Calculated properties

According to DFT-PBEsol, NiPdPt2Fe2 in Cm, monoclinic has a net moment of 1.25 μB/atom. According to DFT-r2SCAN, SnVS4 in P2/m, monoclinic (ε_[001] = +0.8%, uniaxial) has a net moment of 0.16 μB/atom. According to DFT-HSE06, VTiW2O8 in Immm, orthorhombic ((001) plane strained biaxially by +1.2%) (remark: not the ground state) has a net moment of 0.25 μB/atom. At the DFT-PBE level, CrBaO2 in P4/mmm, tetragonal shows a net moment of 0.00 μB/atom. According to DFT-HSE06, TaTiO4 in Pnc2, orthorhombic has a net moment of 0.17 μB/atom. According to DFT-PBEsol, a sheet of HfZrVSe6 has a net moment of 0.21 μB/atom. At the DFT (LDA) level, Mn3Co3Pt2 in P4mm (+2.4% uniaxial strain along [110]) (remark: not the ground state) shows a net moment of 1.96 μB/atom. At the DFT-PBE level, Ga2FeS4 in P-42m, tetragonal (remark: not the ground state) shows a net moment of 0.57 μB/atom.